1. yttrium pyrosilicate (Y$_2$Si$_2$O$_7$) (Pcca): PBEsol calculated density 4.28 g cm⁻³, signed distance to the hull of all other phases (positive above) 72 meV/atom; vs observed: Y2Si2O7 (phase not stated): density 4.06 g/cm³
2. Ba$_4$Zr$_4$Al$_{14}$Te (P4/mmm): r2SCAN average volume per atom 24.8 Å3/atom
3. ScV$_3$O$_9$ (C2/m): r2SCAN+U net spin moment 0.00 μ_B/atom
4. Rb$_2$NaGdH$_6$ (Fm$\bar{3}$m): r2SCAN+rVV10 formation energy per atom -0.34 eV per atom